Computed values

DD-r2SCAN predicts that a vacancy of O in HfO2 (Pca21) (on the O site with 4 Hf neighbours at a mean 2.18 Å, net spin 0 μB at charge +2 and 1 μB at charge +1, in a metastable form at charge +1) (remark: such barriers missed their lab check, and real ones can be far lower) has a Marcus activation energy for electron capture by the defect in charge state +2 of 0.26 eV, a classical barrier for hole capture at charge state +1 (configuration-coordinate diagram) of 1.90 eV and a Marcus activation energy for hole capture by the defect in charge state +1 of 1.20 eV.

r2SCAN meta-GGA predicts that interstitial B in 4H-SiC (P63mc) (net spin 0 μB at charge +3 and 1 μB at charge +2, in a metastable form at charge +3) (remark: such barriers missed their lab check, and real ones can be far lower) has a Marcus activation energy for electron capture by the defect in charge state +3 of 1.55 eV, a classical barrier for hole capture at charge state +2 (configuration-coordinate diagram) of 0.01 eV and a Marcus activation energy for hole capture by the defect in charge state +2 of 0.01 eV.

HSE06 hybrid DFT predicts that Al-site Os in alpha-aluminum(III) oxide (R-3c) (N↑ − N↓ equivalent to 1 μB at q = -2 and 0 μB at q = -3) (remark: one charge is never the lowest (negative U); the carrier changes its orbital on the way; one vibration describes it poorly; from an extrapolated curve; such barriers missed their lab check, and real ones can be far lower) has a Marcus activation energy for electron capture by the defect in charge state -2 of 0.26 eV and a Marcus activation energy for hole capture by the defect in charge state -3 of 1.66 eV.

DD-r2SCAN predicts that interstitial Fe in β-trisilicon tetranitride (spin state with total moment 2 μB for defect charge 0 and 3 μB for defect charge -1, metastable form of the defect at charge 0) (remark: a lower electronic state was found; such barriers missed their lab check, and real ones can be far lower) has a Marcus activation energy for hole capture by the defect in charge state -1 of 1.27 eV.

r2SCAN meta-GGA gives the vacancy–H complex (Va_O–Hᵢ) in cubic diindium trioxide (N↑ − N↓ equivalent to 0 μB at q = +3 and 1 μB at q = +2) (remark: one charge is never the lowest (negative U); the pair isn't bound at some charges; the host also self-traps holes; from an extrapolated curve; such barriers missed their lab check, and real ones can be far lower) a Marcus activation energy for hole capture by the defect in charge state +2 of 0.80 eV.

HISS gives the Sc–vacancy complex (Sc_Ga–Va_N) in wurtzite gallium mononitride (P6₃mc) (spin state with total moment 0 μB for defect charge +3 and 1 μB for defect charge +2, metastable form of the defect at charge +3) (remark: the pair isn't bound at some charges; such barriers missed their lab check, and real ones can be far lower) a Marcus activation energy for electron capture by the defect in charge state +3 of 2.35 eV, a classical barrier for hole capture at charge state +2 (configuration-coordinate diagram) of 0.02 eV and a Marcus activation energy for hole capture by the defect in charge state +2 of 0.02 eV.

DD-r2SCAN predicts that O-site P in low quartz (silicon(IV) oxide) (spin state with total moment 1 μB for defect charge +2 and 2 μB for defect charge +1, metastable form of the defect at charge +1) (remark: it has rearranged away from the named sites; other motions may carry the capture; the carrier changes its orbital on the way; one vibration describes it poorly; such barriers missed their lab check, and real ones can be far lower) has a Marcus activation energy for hole capture by the defect in charge state +1 of 0.10 eV.

r2SCAN meta-GGA gives Hf-site Co in monoclinic ordered Hf₀.₅Zr₀.₅O₂ (Pc) (N↑ − N↓ equivalent to 4 μB at q = -1 and 3 μB at q = -2) (remark: a real capture probably passes through an excited state; the host also self-traps holes; such barriers missed their lab check, and real ones can be far lower) a Marcus activation energy for hole capture by the defect in charge state -2 of 0.12 eV.

HISS gives interstitial Zr in elemental silicon-I (N↑ − N↓ equivalent to 3 μB at q = +1 and 2 μB at q = 0) (remark: the spin is unsure; such barriers missed their lab check, and real ones can be far lower) a Marcus activation energy for electron capture by the defect in charge state +1 of 0.17 eV.

HSE06 hybrid DFT gives a vacancy of Zr in monoclinic ZrO2 (P21/c) (net spin 1 μB at charge -3 and 0 μB at charge -4) (remark: one charge is never the lowest (negative U); the carrier changes its orbital on the way; the host also self-traps holes; such barriers missed their lab check, and real ones can be far lower) a Marcus activation energy for hole capture by the defect in charge state -4 of 0.01 eV.

HSE06 hybrid DFT gives In-site W in monoclinic indium gallium zinc oxide (P2/m) (ordered-cation cell, In site, coordination number 6 (O), d_avg = 2.19 Å, M = 1 μB (q = +2), M = 2 μB (q = +1)) (remark: from an extrapolated curve; such barriers missed their lab check, and real ones can be far lower) a Marcus activation energy for electron capture by the defect in charge state +2 of 0.07 eV and a Marcus activation energy for hole capture by the defect in charge state +1 of 0.76 eV.

r2SCAN meta-GGA gives Ga-site Cr in monoclinic gallium sesquioxide (gallium site having 6 oxygen neighbours, mean distance 2.00 Å, excess of spin-up over spin-down worth 2 μB at charge +1 and 3 μB at charge 0) (remark: the host also self-traps holes; such barriers missed their lab check, and real ones can be far lower) a Marcus activation energy for hole capture by the defect in charge state 0 of 0.00 eV.

HSE06 hybrid DFT predicts that In-site Li in zinc-blende indium monophosphide (F-43m) (N↑ − N↓ equivalent to 1 μB at q = -1 and 0 μB at q = -2) (remark: from an extrapolated curve; such barriers missed their lab check, and real ones can be far lower) has a Marcus activation energy for electron capture by the defect in charge state -1 of 0.52 eV, a classical barrier for hole capture at charge state -2 (configuration-coordinate diagram) of 0.01 eV and a Marcus activation energy for hole capture by the defect in charge state -2 of 0.00 eV.

r2SCAN meta-GGA gives interstitial C in wurtzite AlN (P63mc) (net spin 0 μB at charge +4 and 1 μB at charge +3) (remark: one charge is never the lowest (negative U); the same atoms are lower as another defect; an unsure charge correction; other motions may carry the capture; such barriers missed their lab check, and real ones can be far lower) a Marcus activation energy for electron capture by the defect in charge state +4 of 1.79 eV.